Computed values

Ba$_{12}$FeSi$_3$S$_{20}$ in Pm, no. 6 | r2SCAN+rVV10 | mean Bader basin volume (Ba): 26.3 Å³ | mean Bader basin volume (Fe): 11.0 Å³ | mean Bader basin volume (Si): 5.2 Å³ | mean Bader basin volume (S): 31.2 Å³
rocksalt praseodymium phosphide | r2SCAN+rVV10 | states at the Fermi level: 0.084 per eV per atom